crystal  symmetry  case  method  remark  result
bare Co(0001)  -  reaction Hf(NMe2)4 → C8H23HfN4* + H* (by C-H scission; Hf(NMe2)4 = tetrakis(dimethylamido)hafnium) at a full inhibitor layer of bis(dimethylamino)dimethylsilane (bound by SiMe2(NMe2)2 → SiC6H17N2* + ½ H2; 0.7 per nm²), 1.47 nm² cell, gas at 10 Pa  transition-state theory on rev-vdW-DF2//r²SCAN+rVV10  not checked against measurements; assumes that the H is carried off; with estimated vibrations  log10(net TOF / s⁻¹) at 150 °C, without competing reactions -3.9; log10(net TOF / s⁻¹) at 250 °C, without competing reactions -4.0; log10(net TOF / s⁻¹) at 350 °C, without competing reactions -4.2
hydroxylated (1̄11) face of monoclinic-phase HfO₂ bearing 2.3 terminal and 2.3 bridging OH groups per square nanometer  -  surface Hf atom (bonded to 6 O, and to N of the adsorbate; 1.8 Å below the adsorbate-free surface's top heavy atom) beside intact adsorbed 1,2,4-triazole, surface coverage 0.76 nm⁻²  r²SCAN ΔSCF on r²SCAN+rVV10 geometries  its lab check passed, but had no case like this; less sure for a transition metal in a compound  Hf 4f7/2 binding energy shift relative to the substrate peak 0.11 eV; initial-state contribution to the Hf 4f7/2 core-level shift relative to the substrate peak 0.06 eV; final-state (screening) contribution to the Hf 4f7/2 binding energy shift from the substrate line 0.05 eV
a Ge dangling bond (backed by two Ge and one O) near the interface of GeO2 on Ge(001)  -  0.9 Å into the Ge from interface 1, total charge 0, reaction: Ge-H + H′2 → Ge-H′ + HH′  r²SCAN + transition-state theory with a kT/h prefactor  one path at one site in one model; an end point may not be fully relaxed; more than one step, with one saddle converged; not checked against measurements  log10(k_forward [s⁻¹]), ZPE included, at 125 °C -17.8; log10(k_forward [s⁻¹]), ZPE included, at 400 °C -5.0
3C-SiC  F-43m  Mn on Si's site, charge +1, 2 unpaired electrons, no free-carrier scattering, 1e20 defects/cm³  PBEsol (partly with r²SCAN force constants) + T-matrix and Boltzmann transport  the same calculation in r2SCAN missed its lab check on dopants that give free carriers; the defect's scattering is probably a little low; leaves out scattering by the defect's spin or reorientation; may not be converged in the phonon mesh; from a small supercell, whose images affect the defect strongly  lattice thermal conductivity κ_L at 300 K including only the force-constant perturbation of the defect 350 W/mK
metathesis reaction BBr₃ + SiH₃N(CH₃)₂ → BBr₂N(CH₃)₂ + SiH₃Br in the gas phase  -  -  r²SCAN-D4//ωB97X-D3(BJ)  not checked against measurements  H(TS) − H(separated reactants) at 298 K on the singlet (S = 0) surface -30.7 kJ mol⁻¹
gas-phase dissociation SiMe2(OEt) → SiMe2 + OEt  -  -  B2GP-PLYP-D3(BJ)//ωB97X-D3(BJ)  not checked against measurements; a structure keeps a stray imaginary mode  bond strength (BDE, 0 K) 3.82 eV
La3Ga  Pm-3m  r2SCAN structure  LAK + Boltzmann transport with a constant mean free path  not checked against measurements; the lattice has imaginary phonons at 295 K in one or more functionals  transverse orbital magnetoresistance Δρ/ρ at Bλ = 100 T nm (averaged over three axes) 1.6 %; transverse orbital magnetoresistance Δρ/ρ at Bλ = 1000 T nm (averaged over three axes) 34 %; longitudinal orbital MR (three-axis average, field × mean free path = 100 T nm) 1.0 %; longitudinal orbital MR (three-axis average, field × mean free path = 1000 T nm) 18 %
gas-phase reaction Si(CH3)3(OC(CH3)(CHC(CH3)(O))) → Si(CH2)(CH3)(OC(CH3)(CHC(CH3)(O))) + CH4  -  -  PBE0-D3(BJ)  -  transition-state imaginary frequency, given as a positive number 1402 1/cm; stretched C-H bond length in the TS geometry (bond breaking) 1.503 Å; stretched Si-C bond length in the TS geometry (bond breaking) 2.331 Å; C···H distance in the TS geometry (bond making) 1.373 Å